Relaxed structures from a DFT study of these cases:
- an S vacancy with added N near the interface of amorphous HfO2 on monolayer WS2
- an S vacancy near the interface of amorphous HfO2 on monolayer WS2

They can include metastable forms and reference structures, such as a clean host or a free molecule. Learned potentials proposed many of the starting structures, and made any amorphous part.

A periodic cell (H8Hf46NO96S31W16, charge +1), relaxed in r2SCAN+rVV10:
198
Lattice="12.6808 0 0 0 10.9819 0 0 0 19.6542" pbc="T T T"
S 4.47 1.331 1.343
S 1.317 1.334 1.542
S 7.651 1.336 1.511
S 6.062 4.08 1.517
S 9.259 4.079 1.522
S 12.422 4.079 1.535
S 1.329 6.816 1.549
S 7.65 6.825 1.52
S 10.839 6.824 1.511
S 2.912 9.569 1.542
S 6.062 9.569 1.548
S 9.249 9.594 1.544
S 12.438 9.581 1.522
S 10.838 1.348 1.556
S 2.893 4.072 1.562
S 4.467 6.815 1.563
W 5.995 0.463 3.05
W 9.228 0.439 3.087
W 12.425 0.419 3.103
W 2.971 0.46 3.071
W 4.49 3.076 3.059
W 1.312 3.158 3.119
W 7.656 3.171 3.066
W 10.834 3.183 3.106
W 2.902 5.891 3.123
W 6.074 5.901 3.089
W 9.24 5.916 3.073
W 12.416 5.91 3.096
W 1.333 8.65 3.096
W 4.488 8.644 3.111
W 7.643 8.656 3.085
W 10.848 8.657 3.07
N 4.484 1.332 4.019
S 1.348 1.318 4.649
S 7.605 1.349 4.628
S 6.062 4.044 4.625
S 9.232 4.096 4.648
S 7.659 6.826 4.642
S 10.815 6.828 4.632
S 2.924 9.597 4.648
S 6.059 9.61 4.649
S 9.247 9.561 4.608
S 12.428 9.558 4.639
S 10.81 1.342 4.656
S 2.936 4.026 4.664
S 12.412 4.097 4.672
S 1.321 6.82 4.67
S 4.505 6.805 4.671
H 9.023 10.103 6.727
H 11.161 7.435 7.124
O 2.463 2.031 7.211
H 9.03 3.419 7.188
O 12.052 2.573 7.315
O 11.87 10.653 7.268
O 12.085 7.516 7.39
O 9.127 10.811 7.372
H 6.285 5.436 7.454
Hf 10.712 1.2 7.596
O 1.581 4.771 7.606
O 6.703 6.312 7.55
O 3.623 6.637 7.617
O 5.317 3.894 7.789
O 4.296 9.797 7.825
O 8.943 2.809 7.94
O 1.891 9.782 7.966
Hf 3.085 0.527 8.325
O 5.155 1.102 8.263
Hf 1.029 2.86 8.341
Hf 3.584 4.745 8.28
O 10.999 4.984 8.356
Hf 12.637 9.291 8.429
O 7.552 8.982 8.489
Hf 0.092 5.824 8.585
Hf 6.572 2.6 8.676
Hf 3.243 8.226 8.651
Hf 5.964 10.215 8.863
O 1.283 7.519 9.065
O 7.485 0.689 9.268
O 1.017 1.122 9.303
Hf 7.189 7.046 9.275
O 9.102 6.439 9.439
O 10.684 8.849 9.425
Hf 9.08 10.063 9.437
O 10.471 0.711 9.482
O 2.967 3.203 9.572
O 7.458 4.416 9.569
Hf 9.591 4.406 9.635
O 5.281 8.089 9.587
O 0.588 4.266 9.913
O 3.686 5.568 10.156
O 3.149 0.186 10.328
O 0.431 9.706 10.376
O 5.928 2.554 10.537
O 12.172 6.551 10.46
O 11.113 3.195 10.594
O 3.044 8.293 10.784
O 5.775 10.581 10.795
O 8.424 8.546 10.869
O 8.545 2.669 11.031
Hf 10.197 7.357 10.965
O 6.49 6.238 11.11
Hf 1.149 0.533 11.204
Hf 0.87 7.936 11.197
Hf 4.604 6.971 11.326
O 8.861 10.939 11.34
Hf 7.085 1.08 11.448
Hf 10.297 1.581 11.355
Hf 2.92 4.004 11.443
O 10.241 5.342 11.402
Hf 6.831 4.178 11.572
Hf 12.187 4.68 11.653
Hf 4.022 10.195 11.871
O 1.507 5.453 11.972
O 1.776 2.318 12.099
O 11.626 8.273 12.15
O 12.033 0.771 12.233
O 4.864 4.291 12.282
O 5.23 8.611 12.501
O 2.061 10.258 12.508
Hf 8.254 9.311 12.785
O 9.272 7.407 13.012
O 4.529 0.643 13.064
O 6.843 2.457 13.058
O 8.183 4.7 13.055
O 1.501 7.901 13.056
O 3.753 6.572 13.175
O 7.125 10.892 13.204
O 9.799 1.712 13.332
O 12.297 3.59 13.387
O 9.948 9.845 13.554
O 2.779 4.04 13.688
O 12.188 6.162 13.662
Hf 1.788 6.087 14.007
Hf 11.058 7.953 14.084
Hf 11.174 0.375 14.173
Hf 1.327 2.611 14.158
O 6.019 5.976 14.221
Hf 8.531 3.042 14.303
Hf 8.054 6.305 14.416
Hf 5.032 7.777 14.356
O 7.189 8.339 14.42
Hf 1.608 9.469 14.403
Hf 5.889 0.912 14.466
Hf 4.636 4.489 14.455
O 12.249 9.598 14.59
O 1.715 0.563 14.692
O 3.564 9.125 14.859
O 4.791 2.533 15.155
Hf 11.564 4.797 15.187
O 9.993 6.187 15.156
O 0.94 4.579 15.34
O 12.445 1.782 15.381
O 1.392 7.549 15.401
O 10.182 3.291 15.492
O 7.814 4.55 15.542
O 3.43 5.823 15.505
O 7.522 1.811 15.553
O 5.716 10.32 15.694
O 10.179 0.564 15.852
O 9.911 8.737 15.914
O 2.275 2.619 16.133
O 11.987 6.591 16.403
O 5.25 7.818 16.39
O 7.854 6.954 16.506
O 5.293 4.526 16.64
Hf 7.093 8.921 16.603
Hf 1.288 0.745 16.741
O 1.65 9.693 16.669
Hf 3.902 9.533 16.87
Hf 11.225 2.119 17.067
Hf 4.241 2.489 17.121
Hf 10.169 7.128 17.127
O 11.83 4.122 17.186
O 8.082 10.55 17.216
O 3.35 0.556 17.328
Hf 1.233 4.012 17.309
Hf 0.831 7.753 17.26
O 12.074 0.149 17.449
Hf 7.197 5.097 17.354
Hf 10.262 10.2 17.388
Hf 7.756 1.588 17.517
Hf 3.811 6.011 17.467
O 3.078 7.938 17.84
O 5.812 1.592 17.941
O 1.626 5.95 17.88
O 0.555 2.245 18.045
O 11.607 8.475 17.97
O 3.255 4.024 18.091
O 9.75 1.315 18.24
O 7.82 3.467 18.19
O 5.663 9.461 18.173
O 9.177 5.685 18.272
O 8.958 8.522 18.292
H 5.86 10.347 18.518
H 9.556 4.869 18.619
O 5.678 6.151 18.556
H 5.837 7.031 18.923
H 8.839 8.312 19.223

A periodic cell (H8Hf46NO96S31W16, charge +1), relaxed in HSE06+D3(BJ):
198
Lattice="12.6808 0 0 0 10.9819 0 0 0 19.6542" pbc="T T T"
S 4.404 1.309 1.351
S 1.244 1.315 1.545
S 7.584 1.319 1.53
S 5.997 4.058 1.528
S 9.188 4.067 1.536
S 12.344 4.064 1.54
S 1.253 6.797 1.548
S 7.583 6.809 1.536
S 10.765 6.811 1.528
S 2.84 9.549 1.544
S 12.36 9.566 1.531
S 10.764 1.331 1.571
S 2.821 4.048 1.558
S 4.401 6.791 1.56
S 5.992 9.549 1.556
S 9.17 9.575 1.568
W 5.922 0.443 3.048
W 2.901 0.441 3.061
W 9.157 0.422 3.093
W 12.356 0.403 3.098
W 1.238 3.141 3.104
W 4.418 3.052 3.05
W 7.588 3.154 3.069
W 10.763 3.168 3.103
W 2.829 5.87 3.103
W 6.004 5.88 3.082
W 9.17 5.901 3.077
W 12.345 5.894 3.088
W 1.259 8.632 3.083
W 4.415 8.62 3.098
W 7.568 8.636 3.088
W 10.775 8.642 3.075
N 4.41 1.313 3.999
S 1.279 1.306 4.626
S 7.533 1.331 4.615
S 10.748 1.329 4.639
S 2.859 4.011 4.63
S 5.988 4.026 4.605
S 9.164 4.08 4.636
S 12.345 4.082 4.649
S 1.252 6.801 4.64
S 4.427 6.782 4.643
S 7.584 6.806 4.63
S 10.75 6.812 4.622
S 9.171 9.543 4.603
S 12.362 9.543 4.621
S 2.849 9.573 4.619
S 5.978 9.586 4.629
H 9.049 10.126 6.713
H 11.197 7.447 7.08
O 2.471 2.041 7.202
H 9.045 3.428 7.166
O 12.064 2.584 7.309
O 11.881 10.669 7.255
O 12.11 7.536 7.362
O 9.146 10.822 7.364
H 6.306 5.455 7.476
Hf 10.728 1.214 7.589
O 1.6 4.791 7.608
O 6.737 6.321 7.557
O 3.63 6.653 7.639
O 5.33 3.921 7.805
O 4.305 9.823 7.823
O 8.967 2.827 7.919
O 1.9 9.802 7.95
Hf 3.089 0.546 8.316
O 5.167 1.122 8.259
Hf 1.044 2.881 8.328
Hf 3.599 4.765 8.303
O 11.004 5.028 8.338
Hf 12.647 9.308 8.413
O 7.561 9.011 8.492
Hf 0.103 5.845 8.576
Hf 3.247 8.256 8.638
Hf 6.58 2.62 8.68
Hf 5.972 10.244 8.857
O 1.284 7.55 9.056
O 7.495 0.706 9.264
O 1.049 1.148 9.299
Hf 7.205 7.08 9.272
O 9.105 6.453 9.446
O 10.698 8.859 9.411
Hf 9.098 10.078 9.429
O 10.481 0.725 9.473
O 2.962 3.234 9.58
O 7.492 4.4 9.574
Hf 9.616 4.429 9.619
O 5.296 8.11 9.576
O 0.558 4.28 9.88
O 3.719 5.561 10.184
O 3.165 0.196 10.322
O 0.443 9.734 10.359
O 5.95 2.566 10.542
O 12.205 6.568 10.459
O 11.109 3.212 10.594
O 3.058 8.305 10.758
O 5.79 10.592 10.788
O 8.454 8.561 10.865
O 8.555 2.667 11.05
Hf 10.222 7.37 10.951
O 6.494 6.241 11.085
Hf 1.174 0.551 11.194
Hf 0.884 7.972 11.185
Hf 10.309 1.593 11.35
Hf 4.621 7.003 11.305
O 8.877 10.949 11.332
Hf 7.103 1.09 11.447
O 10.27 5.363 11.385
Hf 2.974 4.001 11.469
Hf 6.862 4.183 11.575
Hf 12.211 4.69 11.64
Hf 4.044 10.223 11.869
O 1.532 5.418 11.972
O 1.813 2.321 12.104
O 11.648 8.285 12.135
O 12.053 0.793 12.217
O 4.909 4.266 12.309
O 5.223 8.624 12.499
O 2.079 10.263 12.492
Hf 8.286 9.326 12.779
O 4.566 0.667 13.05
O 9.296 7.425 13.007
O 1.538 7.899 13.034
O 6.878 2.459 13.063
O 8.205 4.712 13.062
O 3.786 6.559 13.155
O 7.145 10.895 13.192
O 9.828 1.725 13.326
O 12.33 3.607 13.378
O 9.976 9.858 13.546
O 2.813 4.044 13.694
O 12.217 6.179 13.665
Hf 1.811 6.091 13.991
Hf 11.081 7.973 14.066
Hf 11.206 0.389 14.156
Hf 1.352 2.622 14.152
O 6.051 5.988 14.223
Hf 8.565 3.056 14.302
Hf 5.046 7.773 14.343
Hf 8.085 6.321 14.422
O 7.208 8.348 14.407
Hf 1.633 9.472 14.388
Hf 5.922 0.934 14.453
Hf 4.667 4.503 14.457
O 12.28 9.615 14.551
O 1.735 0.564 14.682
O 3.588 9.129 14.848
O 4.824 2.543 15.161
Hf 11.598 4.813 15.184
O 10.032 6.217 15.152
O 0.972 4.581 15.331
O 12.474 1.788 15.366
O 1.391 7.558 15.379
O 10.217 3.309 15.475
O 7.854 4.574 15.544
O 3.463 5.851 15.49
O 7.554 1.825 15.55
O 5.737 10.342 15.682
O 10.218 0.572 15.836
O 9.99 8.743 15.905
O 2.3 2.617 16.123
O 12.025 6.553 16.445
O 5.268 7.842 16.376
O 7.88 6.988 16.511
O 5.319 4.547 16.632
Hf 7.089 8.948 16.581
Hf 1.319 0.748 16.727
O 1.682 9.696 16.652
Hf 3.918 9.534 16.857
Hf 11.259 2.118 17.051
Hf 4.267 2.482 17.118
Hf 10.22 7.144 17.13
O 11.867 4.104 17.174
O 8.113 10.546 17.204
O 3.372 0.56 17.322
Hf 1.261 4.008 17.299
Hf 0.871 7.745 17.25
O 12.105 0.161 17.44
Hf 7.228 5.114 17.351
Hf 10.302 10.209 17.367
Hf 7.784 1.592 17.512
Hf 3.834 6.007 17.459
O 3.097 7.938 17.826
O 5.841 1.594 17.94
O 1.673 5.941 17.875
O 0.593 2.242 18.033
O 11.676 8.478 17.957
O 3.285 4.018 18.075
O 9.775 1.323 18.218
O 7.833 3.474 18.173
O 5.676 9.491 18.159
O 9.21 5.69 18.256
O 9.065 8.548 18.311
H 5.86 10.384 18.477
H 9.59 4.875 18.591
O 5.695 6.153 18.556
H 5.854 7.019 18.94
H 8.987 8.4 19.252

A periodic cell (H8Hf46NO96S31W16, charge -1), relaxed in HSE06+D3(BJ):
198
Lattice="12.6808 0 0 0 10.9819 0 0 0 19.6542" pbc="T T T"
S 4.402 1.39 1.344
S 1.249 1.375 1.529
S 7.576 1.375 1.513
S 2.832 4.124 1.534
S 5.985 4.124 1.512
S 9.185 4.119 1.537
S 12.35 4.12 1.535
S 1.255 6.875 1.519
S 4.4 6.896 1.534
S 7.579 6.879 1.516
S 10.763 6.862 1.52
S 2.834 9.646 1.51
S 6 9.645 1.532
S 9.177 9.639 1.545
S 12.353 9.632 1.513
S 10.767 1.392 1.564
W 2.915 0.525 3.037
W 5.906 0.529 3.034
W 4.415 3.116 3.03
W 9.157 0.475 3.084
W 12.357 0.456 3.09
W 1.256 3.205 3.087
W 7.573 3.212 3.058
W 10.766 3.225 3.104
W 2.842 5.961 3.076
W 5.989 5.963 3.064
W 9.161 5.96 3.069
W 12.358 5.958 3.075
W 1.256 8.711 3.06
W 4.414 8.727 3.069
W 7.576 8.709 3.067
W 10.776 8.699 3.057
N 4.414 1.389 4.071
S 1.3 1.365 4.618
S 7.515 1.387 4.615
S 10.744 1.376 4.645
S 2.882 4.09 4.619
S 5.964 4.095 4.599
S 9.148 4.134 4.628
S 12.364 4.143 4.638
S 1.269 6.881 4.625
S 4.421 6.889 4.617
S 7.569 6.879 4.616
S 10.752 6.87 4.605
S 9.17 9.596 4.587
S 12.364 9.597 4.606
S 2.849 9.674 4.61
S 5.981 9.679 4.616
H 9.001 10.119 6.679
H 11.331 7.442 6.886
H 8.983 3.402 7.145
O 2.492 2.053 7.26
O 11.897 10.672 7.293
O 12.043 2.582 7.375
O 12.156 7.524 7.372
O 9.15 10.767 7.374
Hf 10.712 1.199 7.536
H 6.293 5.435 7.45
O 1.592 4.77 7.643
O 6.721 6.294 7.587
O 3.636 6.618 7.678
O 5.329 3.891 7.835
O 4.305 9.797 7.848
O 8.928 2.826 7.921
O 1.904 9.781 7.983
Hf 3.095 0.527 8.325
O 5.171 1.097 8.28
Hf 3.591 4.728 8.304
Hf 1.038 2.862 8.355
O 11.005 5.013 8.36
Hf 12.652 9.294 8.418
O 7.559 8.979 8.511
Hf 0.101 5.831 8.581
Hf 6.588 2.598 8.674
Hf 3.248 8.23 8.651
Hf 5.976 10.219 8.86
O 1.289 7.523 9.086
O 7.496 0.676 9.271
O 1.056 1.125 9.321
Hf 7.202 7.05 9.283
O 10.447 0.73 9.444
O 10.708 8.843 9.432
Hf 9.103 10.056 9.417
O 9.104 6.43 9.458
O 2.964 3.217 9.618
O 7.489 4.386 9.593
Hf 9.614 4.406 9.621
O 5.297 8.083 9.595
O 0.56 4.264 9.907
O 3.719 5.54 10.199
O 3.173 0.18 10.336
O 0.447 9.712 10.376
O 5.961 2.539 10.546
O 12.201 6.549 10.471
O 11.107 3.196 10.607
O 3.062 8.289 10.774
O 5.794 10.564 10.795
O 8.457 8.536 10.877
O 8.558 2.64 11.048
Hf 10.222 7.35 10.957
O 6.495 6.217 11.106
Hf 1.184 0.528 11.206
Hf 0.884 7.95 11.196
Hf 10.311 1.564 11.332
Hf 4.623 6.978 11.313
O 8.882 10.922 11.332
Hf 7.109 1.063 11.445
O 10.267 5.343 11.394
Hf 2.972 3.992 11.484
Hf 6.86 4.154 11.582
Hf 12.206 4.674 11.649
Hf 4.048 10.195 11.874
O 1.526 5.407 11.991
O 1.815 2.299 12.123
O 11.649 8.261 12.146
O 12.053 0.77 12.209
O 4.909 4.234 12.32
O 5.228 8.6 12.51
O 2.087 10.238 12.505
Hf 8.284 9.298 12.785
O 9.298 7.399 13.016
O 1.539 7.879 13.047
O 4.57 0.633 13.063
O 6.883 2.429 13.066
O 8.21 4.682 13.062
O 3.785 6.537 13.159
O 7.149 10.87 13.196
O 9.829 1.7 13.317
O 12.331 3.591 13.386
O 9.975 9.833 13.544
O 2.81 4.027 13.71
O 12.216 6.161 13.683
Hf 1.811 6.073 14.007
Hf 11.077 7.95 14.078
Hf 11.205 0.369 14.15
Hf 1.349 2.602 14.161
O 6.052 5.963 14.217
Hf 8.565 3.025 14.305
Hf 8.085 6.293 14.425
Hf 5.048 7.747 14.353
O 7.209 8.317 14.412
Hf 1.631 9.448 14.4
Hf 5.928 0.901 14.466
Hf 4.667 4.482 14.471
O 12.279 9.595 14.547
O 1.732 0.541 14.685
O 3.582 9.096 14.858
O 4.818 2.511 15.156
Hf 11.596 4.79 15.198
O 10.032 6.188 15.161
O 0.971 4.562 15.343
O 12.469 1.764 15.358
O 1.371 7.537 15.392
O 10.218 3.282 15.471
O 7.848 4.543 15.535
O 3.466 5.843 15.493
O 7.557 1.795 15.557
O 5.734 10.3 15.677
O 10.217 0.542 15.825
O 9.993 8.708 15.898
O 2.291 2.593 16.123
O 5.265 7.809 16.381
O 12.019 6.521 16.471
O 7.881 6.949 16.504
O 5.319 4.523 16.607
Hf 7.088 8.904 16.611
Hf 1.316 0.723 16.729
O 1.676 9.672 16.656
Hf 3.919 9.508 16.866
Hf 11.256 2.087 17.052
Hf 4.263 2.458 17.116
Hf 10.214 7.121 17.145
O 11.863 4.073 17.174
O 8.11 10.518 17.17
O 3.37 0.535 17.308
Hf 1.259 3.983 17.312
Hf 0.865 7.723 17.271
O 12.103 0.131 17.419
Hf 7.237 5.077 17.357
Hf 10.296 10.187 17.369
Hf 7.778 1.553 17.528
Hf 3.835 5.988 17.471
O 3.086 7.913 17.812
O 5.834 1.574 17.916
O 1.672 5.918 17.866
O 11.659 8.465 17.948
O 0.583 2.211 18.019
O 7.86 3.436 18.144
O 3.282 3.998 18.052
O 9.777 1.269 18.198
O 9.195 5.664 18.246
O 5.671 9.45 18.152
O 9.033 8.529 18.289
O 5.697 6.066 18.534
H 5.853 10.3 18.566
H 9.557 4.903 18.705
H 5.852 6.738 19.202
H 8.936 8.432 19.238

A periodic cell (H8Hf46NO96S31W16, net moment 1 μB), relaxed in HSE06+D3(BJ):
198
Lattice="12.6808 0 0 0 10.9819 0 0 0 19.6542" pbc="T T T"
S 4.406 1.333 1.356
S 1.247 1.33 1.535
S 7.585 1.332 1.519
S 2.826 4.071 1.544
S 5.996 4.077 1.516
S 9.19 4.078 1.535
S 12.349 4.078 1.536
S 1.257 6.821 1.534
S 4.402 6.825 1.547
S 7.583 6.83 1.527
S 10.767 6.823 1.524
S 2.84 9.579 1.525
S 5.998 9.576 1.542
S 12.36 9.584 1.523
S 10.768 1.344 1.567
S 9.175 9.591 1.559
W 2.903 0.462 3.048
W 5.925 0.465 3.039
W 4.419 3.078 3.039
W 9.158 0.434 3.09
W 12.361 0.415 3.095
W 1.249 3.158 3.095
W 7.584 3.168 3.062
W 10.768 3.181 3.102
W 2.837 5.898 3.09
W 6 5.904 3.073
W 9.169 5.916 3.072
W 12.354 5.912 3.081
W 1.262 8.656 3.072
W 4.417 8.656 3.084
W 7.572 8.657 3.08
W 10.779 8.656 3.068
N 4.414 1.336 4.028
S 1.29 1.322 4.624
S 7.527 1.346 4.615
S 10.749 1.338 4.642
S 2.87 4.036 4.625
S 5.982 4.045 4.602
S 9.159 4.091 4.63
S 12.357 4.097 4.643
S 1.263 6.826 4.634
S 4.426 6.817 4.632
S 7.579 6.825 4.624
S 10.753 6.825 4.615
S 2.853 9.605 4.617
S 5.98 9.614 4.625
S 9.172 9.554 4.598
S 12.367 9.555 4.616
H 9.021 10.122 6.696
H 11.256 7.446 6.985
O 2.481 2.048 7.232
H 9.009 3.418 7.156
O 12.052 2.585 7.344
O 11.89 10.673 7.275
O 12.132 7.532 7.37
O 9.148 10.794 7.369
H 6.296 5.447 7.469
Hf 10.719 1.207 7.562
O 1.596 4.783 7.627
O 6.725 6.31 7.575
O 3.631 6.639 7.661
O 5.328 3.909 7.821
O 4.304 9.813 7.837
O 8.942 2.829 7.92
O 1.902 9.795 7.969
Hf 3.091 0.539 8.323
O 5.169 1.113 8.269
Hf 1.04 2.874 8.342
Hf 3.594 4.75 8.306
O 11.004 5.023 8.35
Hf 12.649 9.303 8.418
O 7.558 8.997 8.502
Hf 0.101 5.84 8.58
Hf 3.247 8.246 8.646
Hf 6.584 2.612 8.677
Hf 5.973 10.235 8.86
O 1.285 7.539 9.072
O 7.495 0.693 9.268
O 1.052 1.139 9.312
Hf 7.202 7.067 9.279
O 10.702 8.854 9.422
Hf 9.099 10.069 9.423
O 10.462 0.73 9.458
O 9.103 6.444 9.452
O 2.963 3.228 9.601
O 7.489 4.397 9.584
Hf 9.613 4.42 9.621
O 5.295 8.1 9.588
O 0.559 4.274 9.895
O 3.718 5.554 10.193
O 3.169 0.192 10.331
O 0.444 9.726 10.369
O 5.955 2.556 10.544
O 12.202 6.561 10.466
O 11.107 3.207 10.601
O 3.058 8.3 10.768
O 5.791 10.582 10.792
O 8.454 8.552 10.872
O 8.556 2.657 11.048
Hf 10.221 7.363 10.954
O 6.493 6.233 11.098
Hf 1.178 0.543 11.202
Hf 0.883 7.963 11.191
Hf 10.309 1.582 11.34
Hf 4.62 6.994 11.311
O 8.879 10.939 11.332
Hf 7.105 1.08 11.445
O 10.267 5.356 11.39
Hf 2.971 4 11.477
Hf 6.859 4.172 11.579
Hf 12.207 4.685 11.645
Hf 4.045 10.212 11.873
O 1.528 5.417 11.982
O 1.813 2.313 12.115
O 11.647 8.276 12.141
O 12.052 0.785 12.213
O 4.907 4.254 12.315
O 5.225 8.616 12.505
O 2.082 10.254 12.499
Hf 8.284 9.316 12.782
O 9.296 7.416 13.012
O 1.537 7.892 13.042
O 4.566 0.655 13.057
O 6.88 2.448 13.064
O 8.206 4.701 13.061
O 3.785 6.552 13.159
O 7.146 10.887 13.194
O 9.828 1.716 13.321
O 12.329 3.602 13.383
O 9.975 9.85 13.544
O 2.81 4.04 13.702
O 12.215 6.173 13.675
Hf 1.809 6.085 14
Hf 11.078 7.965 14.072
Hf 11.204 0.383 14.153
Hf 1.349 2.616 14.157
O 6.05 5.98 14.222
Hf 8.564 3.044 14.302
Hf 5.046 7.765 14.349
Hf 8.084 6.311 14.424
O 7.208 8.336 14.41
Hf 1.63 9.463 14.395
Hf 5.924 0.921 14.458
Hf 4.665 4.497 14.464
O 12.278 9.609 14.549
O 1.732 0.556 14.684
O 3.583 9.115 14.853
O 4.82 2.531 15.158
Hf 11.596 4.805 15.192
O 10.03 6.206 15.157
O 0.97 4.574 15.337
O 12.47 1.78 15.362
O 1.379 7.551 15.386
O 10.216 3.299 15.473
O 7.849 4.562 15.539
O 3.462 5.849 15.493
O 7.554 1.814 15.552
O 5.734 10.323 15.674
O 10.216 0.561 15.829
O 9.992 8.728 15.9
O 2.295 2.608 16.123
O 5.264 7.829 16.381
O 12.02 6.54 16.459
O 7.878 6.973 16.507
O 5.318 4.537 16.62
Hf 7.085 8.931 16.596
Hf 1.316 0.739 16.728
O 1.677 9.687 16.655
Hf 3.915 9.524 16.861
Hf 11.256 2.106 17.051
Hf 4.264 2.473 17.116
Hf 10.215 7.136 17.137
O 11.863 4.092 17.174
O 8.11 10.536 17.184
O 3.369 0.55 17.314
Hf 1.259 3.998 17.306
Hf 0.866 7.737 17.261
O 12.102 0.149 17.429
Hf 7.232 5.098 17.353
Hf 10.298 10.201 17.366
Hf 7.781 1.576 17.517
Hf 3.833 6.001 17.465
O 3.09 7.929 17.821
O 5.836 1.583 17.927
O 1.671 5.933 17.871
O 0.587 2.229 18.026
O 11.666 8.475 17.953
O 3.282 4.011 18.064
O 9.774 1.299 18.206
O 7.843 3.458 18.159
O 9.2 5.679 18.249
O 5.67 9.488 18.152
O 9.047 8.543 18.297
O 5.696 6.11 18.543
H 5.848 10.372 18.495
H 9.571 4.888 18.645
H 5.861 6.892 19.073
H 8.964 8.433 19.245
